Crystal & Space group & System & Functional & Remark & Result \\
\hline
tetragonal copper aluminum telluride CuAlTe2 & I-42d, #122 & temperature: 300, mass of: Cu, mass: 6.9 & Boltzmann equation in r²SCAN, with Cu's mass set to 6.9 & - & coherence fraction κ_C/(κ_P + κ_C) at room temperature from r2SCAN BTE calculations with one element's mass modified 0.58 %; four-phonon contribution to the total scattering rate of heat-carrying phonons at room temperature with one element's mass modified (BTE, r2SCAN) 17.7 %; κ-weighted median phonon MFP at room temperature with mass substitution on one element (Boltzmann transport, r2SCAN meta-GGA) 333.7 nm; lattice thermal conductivity along the a axis at room temperature from the Boltzmann transport equation in r2SCAN with the atomic mass of one element changed 28.69 W/mK; κ_l,b (300 K, BTE, r2SCAN, mass substitution on one element) 28.69 W/mK; lattice thermal conductivity along the c axis at room temperature (BTE, r2SCAN, one element's mass modified) 28.34 W/mK \\
tetragonal thallium zinc tin telluride Tl2ZnSnTe4 & I-42m, #121 & - & MPB, on r²SCAN with the gap of HSE06 & the shortest wavelength that was tried & short-wavelength limit of anomalous group-velocity dispersion in a waveguide 1375 nm \\
Ga2Te3 & Cc & - & vdW-DF-cx & - & volume per atom 30.9 Å³/atom \\
tetragonal barium cobalt oxide Ba3CoO5 & I4/mcm, #140 & - & r2SCAN & - & volumetric mass density 5.92 g/cm3; E_compound − E_competing phases -12 meV/atom; E_coh per atom 5.17 eV atom⁻¹ \\
trigonal GaGeO3 & P-31m, #162 & - & r2SCAN & without LO-TO splitting & ω_max(Γ) 788 cm-1 \\
cubic AlAs & - & - & DD-RSH-CAM with spin-orbit coupling & - & theoretical E_g^dir − E_g (DD-RSH-CAM) 0.86 eV \\
orthorhombic barium nickel phosphide BaNi2P3 & Cmcm, #63 & - & r2SCAN & - & formation energy -0.83 eV atom⁻¹ \\
orthorhombic lanthanum magnesium silicide La3Mg4Si4(0 1 3) slab & Immm, #71 & - & r2SCAN & - & work function Φ 2.45 eV \\
Cs2HgGeTe4 & I-42m & - & r²SCAN+rVV10 & - & theoretical bandgap 0.71 eV \\
tetragonal hafnium selenide Hf3Se2 & I4/mmm, #139 & - & r²SCAN+rVV10 & - & spin polarization P of the electric current (P < 0 for minority spin) 0.00 %; Fermi velocity (RMS average) 5.89 10⁵ m/s; smallest unscreened plasma frequency for any polarisation direction 1.42 eV; resistivity–mean free path product 23.0 10⁻¹⁶ Ω m²; best-axis ρλ product 16.3 10⁻¹⁶ Ω m²; resistivity–mean free path product along the least favorable axis 125.1 10⁻¹⁶ Ω m² \\
orthorhombic lanthanum bismuth oxide La3BiO7(0 0 1) slab & Cmcm, #63 & - & r²SCAN+rVV10 & - & surface energy σ 1.24 J m⁻² \\
LiAsF6·H2O & Imma & - & r²SCAN+rVV10 & - & volume per atom 10.5 Å³/atom \\
monoclinic neodymium copper telluride NdCuTe2 & P21/c, #14 & - & r2SCAN & - & formation energy -1.09 eV atom⁻¹ \\
tetragonal calcium manganese telluride CaMnTe2 & P-4m2, #115 & - & r2SCAN & - & largest atom-resolved magnetic moment 4.41 Bohr magnetons; μ_0M_s 0.00 T; FM stabilisation energy against the most favourable competing order -42 meV per magnetic atom \\
rhombohedral Li5NCl2 & R-3m, #166 & - & HSE06 & - & theoretical direct band gap 3.17 eV \\
tetragonal Mn3(AsO4)2 & I-4, #82 & - & r²SCAN+U & - & magnetic moment per atom 0.13 μB per atom \\
monoclinic Sn3Se3S & P21/m, #11 & - & r2SCAN & - & volume per atom 27.2 Å³/atom \\
monoclinic Ag2HgSnSe2S2 & C2, #5 & - & r2SCAN & - & volumetric mass density 5.97 g/cm3; E_compound − E_competing phases 7 meV/atom; E_coh per atom 2.85 eV atom⁻¹ \\
tetragonal CrSnSbO6 & P42nm, #102 & - & HSE06 & - & MFP below which phonons contribute 50% of κ_lat at room temperature (HSE06, BTE) 132.9 nm; 4ph share of the total scattering rate of heat-carrying phonons at room temperature (HSE06 phonon BTE) 2.4 % \\
monoclinic As4S5 & P21/m, #11 & - & a model fitted to full electron-phonon transport (PBEsol, on bands fitted to HSE06's) & - & optimised power factor S²σ for hole doping (directional mean, model calibrated on full matrix elements) 3.3 μW/(cm K²) \\
hexagonal Hf3GeC2 & P63/mmc, #194 & - & r2SCAN & - & G 130 GPa; elastic modulus 316 GPa \\
cubic europium rhodium hydride Eu2RhH6(3 3 1) slab & Fm-3m, #225 & - & r2SCAN & - & surface energy σ 0.68 J m⁻² \\
tetragonal zirconium titanium oxide Zr3TiO8(1 0 0) slab & I-42m, #121 & - & r²SCAN+rVV10 & - & surface energy σ 1.76 J m⁻² \\
tetragonal strontium titanium niobium oxide SrTi2Nb2O6 & P4/mmm, #123 & - & r2SCAN & - & G 103 GPa; elastic modulus 264 GPa \\
monoclinic KNO2 & Cm, #8 & - & rev-vdW-DF2 & - & magnetic moment per atom 0.00 μB per atom \\
tetragonal potassium indium telluride KInTe2 & I4/mcm, #140 & - & r²SCAN+rVV10 & - & theoretical direct band gap 1.54 eV \\
tetragonal thallium magnesium chloride Tl2MgCl4 & I4/mmm, #139 & - & r2SCAN & - & compression modulus 27 GPa \\
Sr2MnMoO6 & P21/c & - & Boltzmann equation in r²SCAN+U & without scattering by spins & ratio of the largest to the smallest principal lattice thermal conductivity at room temperature in r2SCAN with a Hubbard U correction 1.13; r2SCAN+U phonon thermal conductivity at room temperature in the direction of poorest heat conduction 2.35 W/mK; r2SCAN+U BTE lattice thermal conductivity κ_lat at room temperature, averaged over x, y and z 2.47 W/mK \\
rhombohedral CdInPS & R3m, #160 & - & HSE06 & - & theoretical direct band gap 1.53 eV; theoretical band gap with SOC 1.48 eV; volumetric mass density 4.70 g/cm3; E_compound − E_competing phases 14 meV/atom \\
tetragonal scandium indium nitride ScInN2 & P-4m2, #115 & - & r2SCAN & - & G 48 GPa; elastic modulus 129 GPa \\
trigonal LaMnSbO6 & P312, #149 & - & Slack's formula on r²SCAN's elastic constants & - & Slack-model lattice thermal conductivity κ_L at room temperature 6.38 W/mK \\
monoclinic Ag2ZnSiS4 & Pc, #7 & - & HSE06 & - & volume per atom 21.2 Å³/atom \\